compound & space group & functional & remark & formation energy from the elements [eV/atom] & measured \\
\hline
tetragonal NiV & P4/mmm & DFT-LDA & doubtful: it includes the strain energy of another functional's geometry & -0.19 & - \\
orthorhombic Ru$_{6}$WTi$_{2}$Ta$_{3}$ & Imm2 & PET-OMat-S (machine-learned potential) & - & -0.39 & - \\
LaRh2Si2N & I4/mmm & PET-OMat-S (machine-learned potential) & - & -1.18 & - \\
ramsdellite-type TiO$_{2}$ & - & r2SCAN meta-GGA & - & -3.31 & TiO2 (phase not stated): formation enthalpy = -944.7 kJ/mol (298 K) \\
Y3Au2Al7 & R-3m & r2SCAN meta-GGA & - & -0.66 & - \\
monoclinic Ag$_{2}$SrTe$_{2}$ & C2/c & DFT (PBEsol) & - & -0.63 & - \\
MgHfTiO5 & Cmc21 & LAK & doubtful: it includes the strain energy of another functional's geometry & -3.51 & - \\
tetragonal Cd$_{2}$OTe & I-42d & r2SCAN meta-GGA & - & -0.79 & - \\
tetragonal In$_{8}$Se & I4/mmm & DFT (PBEsol) & - & -0.05 & - \\
LaAg5F8 & I-4m2 & r²SCAN+SOC & doubtful: it includes the strain energy of another functional's geometry & -2.07 & - \\
PdNb2Se6 & C2/m & r²SCAN+D3(BJ) & - & -0.81 & - \\
monoclinic NbNiO$_{4}$ & C2/m & HSE06 hybrid DFT & doubtful: it includes the strain energy of another functional's geometry & -1.89 & - \\
tetragonal HfSc$_{2}$Mg & P4/mmm & HSE06 hybrid DFT & doubtful: it includes the strain energy of another functional's geometry & -0.04 & - \\
La2PdPtGa4Al8 & I4/mmm & HSE06 hybrid DFT & - & -0.76 & - \\
orthorhombic Ni$_{5}$CoFe$_{4}$Mn$_{2}$ & Pmm2 & HSE06 hybrid DFT & doubtful: it includes the strain energy of another functional's geometry & 0.02 & - \\
Co2Pd3Mn4 & C2/m & optB88-vdW & doubtful: it includes the strain energy of another functional's geometry & 0.09 & - \\
Cd2ZnWO6 & P21/c & r2SCAN meta-GGA & - & -1.77 & - \\
rhombohedral Cd$_{3}$MgTeSe$_{3}$ & R3m & DFT (PBEsol) & - & -0.65 & - \\
Rb2Se5 & C2/m & revTPSS & doubtful: it includes the strain energy of another functional's geometry & -0.63 & - \\
orthorhombic TaZr$_{2}$Ge$_{6}$ & C222 & DFT (PBEsol) & - & -0.54 & - \\
monoclinic Sn$_{2}$Au$_{3}$Sb & C2/c & DFT (PBEsol) & - & -0.10 & - \\
tetragonal Sn$_{2}$Mg$_{2}$Sr & P4/nmm & r2SCAN meta-GGA & - & -0.49 & - \\
TlInTiF6 & Cm & r²SCAN+rVV10+SOC & doubtful: it includes the strain energy of another functional's geometry & -2.93 & - \\
cubic Sn$_{2}$Cu$_{2}$PdNi$_{3}$ & Pn-3m & SCAN+rVV10 & doubtful: it includes the strain energy of another functional's geometry & -0.14 & - \\
monoclinic ScYGe$_{4}$ & P2/c & DFT (PBEsol) & - & -0.49 & - \\
hexagonal RuNbZrC & P-6m2 & r²SCAN+SOC & doubtful: it includes the strain energy of another functional's geometry & -0.49 & - \\
hexagonal InAuZr & P6$_{3}$/mmc & HSE06 hybrid DFT & doubtful: it includes the strain energy of another functional's geometry & -0.48 & - \\
monoclinic PtCuNi$_{2}$Co & C2 & PET-OMat-S (machine-learned potential) & - & -0.03 & - \\
tetragonal BiSc$_{3}$Te$_{2}$ & I4/mmm & HSE06 hybrid DFT & doubtful: it includes the strain energy of another functional's geometry & -1.12 & - \\
orthorhombic Al$_{2}$ScYO$_{6}$ & Pmn2$_{1}$ & r2SCAN meta-GGA & - & -3.60 & - \\
PbSn5SeS5 & P1 & r2SCAN meta-GGA & doubtful: it relaxed to a cell whose proportions differ from the given one's by over 8% & -0.45 & - \\
orthorhombic NiPt$_{2}$Ti$_{3}$Si$_{3}$ & Imm2 & HSE06 hybrid DFT & doubtful: it includes the strain energy of another functional's geometry & -1.00 & - \\